Computed values

When HfNb2 in Cmmm, orthorhombic is calculated with PET-MAD-S 1.6 (machine-learned potential), the bulk modulus B0 is 113 GPa.
We ran GGA-PBEsol on Y2MoAl3 in R-3m, rhombohedral and found that its bulk modulus B0 is 99 GPa.
When ScHfC2 in P63/mmc is calculated with MACE-MPA-0 (machine-learned potential), the bulk modulus B0 is 205 GPa.
When Cs3InP2 in Ibam, orthorhombic is calculated with GGA-PBEsol, the bulk modulus B0 is 16 GPa.
We ran GGA-PBEsol on VZn3 in Fm-3m, cubic and found that its bulk modulus B0 is 114 GPa.
When LiCaIrH6 in F-43m is calculated with MACE-MPA-0 (machine-learned potential), the bulk modulus B0 is 46 GPa.
When V6MoRh in Cmmm, orthorhombic is calculated with PET-MAD-S 1.6 (machine-learned potential), the bulk modulus B0 is 176 GPa.
When Ta2WNbC4 in Cmmm, orthorhombic is calculated with GGA-PBEsol, the bulk modulus B0 is 350 GPa.
When Cu2ZrSe3 in C2/m, monoclinic is calculated with PET-OMat-S (machine-learned potential), the bulk modulus B0 is 46 GPa.
When Ta2VN3 in P63/mmc is calculated with PET-MAD-S 1.6 (machine-learned potential), the bulk modulus B0 is 301 GPa.
We ran SevenNet-0 (machine-learned potential) on Al3N2P in P3m1, trigonal and found that its bulk modulus B0 is 134 GPa.
We ran GGA-PBEsol on zinc-blende gallium bismuthide and found that its bulk modulus B0 is 42 GPa.
We ran DFT-LDA on VMo in Pm-3m, cubic and found that its bulk modulus B0 is 257 GPa.
When Sc2HfN3 in P-3m1, trigonal is calculated with GGA-PBEsol, the bulk modulus B0 is 233 GPa.
When ZnCdSi2P3As in P1, triclinic is calculated with HSE, the bulk modulus B0 is 83 GPa.
We ran r²SCAN on SrPdSi3 in I4mm, tetragonal and found that its bulk modulus B0 is 93 GPa.
We ran PET-OMat-S (machine-learned potential) on Hf2TaInC in P4/mmm and found that its bulk modulus B0 is 152 GPa.
We ran GGA-PBEsol on BaSrSi in Pnma, orthorhombic and found that its bulk modulus B0 is 30 GPa.
When Tl2CdZnF6 in Fm-3m, cubic is calculated with PET-MAD-S 1.6 (machine-learned potential), the bulk modulus B0 is 77 GPa.
When ZrMoIr6 in P4/mmm, tetragonal is calculated with GGA-PBEsol, the bulk modulus B0 is 330 GPa.
We ran HSE on Sc3AlO in P63/mmc and found that its bulk modulus B0 is 98 GPa.
We ran GGA-PBEsol on copper selenophosphate in P-43m, cubic and found that its bulk modulus B0 is 75 GPa.
We ran GGA-PBEsol on GaAl2PAs2 in Imm2, orthorhombic and found that its bulk modulus B0 is 76 GPa.
When TaNbAs2O10 in Amm2, orthorhombic is calculated with GGA-PBEsol, the bulk modulus B0 is 101 GPa.
When Sr4GeSI2 in P2/m, monoclinic is calculated with GGA-PBEsol, the bulk modulus B0 is 26 GPa.
We ran PET-MAD-S 1.6 (machine-learned potential) on Ag2ZnGeTe2Se2 in P1 and found that its bulk modulus B0 is 46 GPa.
When Pb3HgSe3Te in R3m, rhombohedral is calculated with GFN1-xTB (tight binding) (remark: doubtful: the cell is unstable against strain in DFT), the bulk modulus B0 is 86 GPa.
When FeCo3Pd2 in P2/m, monoclinic is calculated with PET-OMat-S (machine-learned potential), the bulk modulus B0 is 149 GPa.
When pentalithium gallate in P2/m, monoclinic is calculated with SevenNet-l3i5 (machine-learned potential), the bulk modulus B0 is 97 GPa.
We ran PET-OMAD-S (machine-learned potential) on Na2AuH5 in I4mm, tetragonal and found that its bulk modulus B0 is 20 GPa.
We ran GGA-PBEsol on Cu6ZnAl in P-6m2, hexagonal and found that its bulk modulus B0 is 153 GPa.
When Ca2Si3GeO10 in P-1, triclinic is calculated with rigid-ion Morse (force field), the bulk modulus B0 is 160 GPa.